Computed values

Calculations on Bi3Co4SbZr4 [P-43m] with DFT (PBE) yield an electron effective mass m* of 1.66 m0.